DFT results

We ran r²SCAN+rVV10 on an antiparallel bilayer of H-WTe2 on HfS2 in AbC BaB stacking (sites lettered from the bottom, anions in capitals, strained to a common lattice) (remark: not checked against measurements; rough, as the gap is nearly or fully closed) and found that its energy relative to AbC AcA stacking is 26.76 meV per unit cell, its interlayer spacing between the facing atomic planes is 3.421 Å, its electrostatic potential step (vacuum above minus below) is 272.6 mV, its interlayer shear mode of rigid layers is 9.1 cm-1, its interlayer breathing mode of rigid layers is 25.0 cm-1 and its electron transfer from the lower layer to the upper is -8.08 ×10¹² cm⁻².